Calculated properties

r²SCAN run on Y3SeS2 (No. 164) finished: computed band gap Eg = 0.00 eV
HSE06 run on Ta10CoRh (No. 139) finished: computed band gap Eg = 0.00 eV